Simulation summary

Formula & Symmetry & Case & Theory & Density of states N(E) averaged over approximately E$_F$ ± 0.2 eV [states/eV per atom] \\
\hline
(100)-oriented YAu surface & Cmcm & 7.4 Å thick film & HSE & 0.737 \\
(001)-oriented BaNiSi surface & Cmce & 7.5 Å thick film & r²SCAN & 0.708 \\